Calculated properties

When Ac6OsO12 in R-3 is calculated with DFT-r2SCAN (remark: the magnetic order is undecided), the largest atomic moment is 0.91 μB, the magnetisation is 0.07 T and the lead of parallel spins over the best other order is 0.0 meV per magnetic atom.
We ran DFT-PBEsol on Fe3Sn2 in R-3m and found that its volume is 15 Å³/atom.
We ran DFT-HSE06 on CuAu-ordered GaAlAs2 and found that its complexity factor of the holes in HSE06 is 1.5, its hole mass in HSE06, in the lightest direction is 0.46 mₑ, its hole mass in HSE06, in the heaviest direction is 0.48 mₑ, its least vertical distance from the holes' band to the next, near its edge, in HSE06 is 0.02 eV, its assured complexity factor of the holes in HSE06 is 1.5 and its assured density-of-states mass of the holes in HSE06 is 0.60 mₑ.
We ran RPBE on the (103) surface of NdNi2Ge2 in I4/mmm and found that its adsorption energy of whole CO2 in RPBE is -0.45 eV.
We ran RPBE on a (111)-oriented Pd5Se2 surface in C2/c and found that its adsorption energy of H by RPBE is 0.04 eV, its adsorption energy of OH by RPBE is 1.17 eV and its adsorption energy of H less that of OH by RPBE is -1.13 eV.
When Si3Te2Se in P-3m1 is calculated with r2SCAN+rVV10, the shear modulus is 46 GPa and the Young's modulus is 109 GPa.
We ran DFT-r2SCAN on La2ScGaO6 in P2_1/c and found that its shear modulus is 85 GPa and its Young's modulus is 219 GPa.
When NdAu2Sn in P6_3/mmc is calculated with DFT-r2SCAN, the elongation of the equilibrium shape is 1, the flatness of the equilibrium shape is 1.01, the mean surface energy of the equilibrium shape is 0.97 J/m², the formation energy of a 5 nm particle is -0.581 eV per atom, the sphericity of the equilibrium shape is 0.96 and the share of the equilibrium shape on {0001} is 2.8 %.
We ran DFT-r2SCAN on a (001)-oriented HfNbSi surface in P4/nmm and found that its work function is 3.0 eV.
We ran DFT-r2SCAN on a neutral Mg vacancy in Mg5SeS4 in I4/mmm and found that its change of the net moment by a vacancy is 0.00 μB.
When interstitial Cl in Bi4As2S3 in P-3m1 is calculated with a hydrogen-like model (on r2SCAN+rVV10's band mass) (remark: a hydrogen-like estimate), the defect's donor level, below the conduction-band bottom is 0.00 eV.
When K3TaSe4 in I-43m is calculated with r2SCAN+rVV10, the elongation of the equilibrium shape is 1, the flatness of the equilibrium shape is 1, the mean surface energy of the equilibrium shape is 0.313 J/m² and the formation energy of a 5 nm particle is -1.216 eV per atom.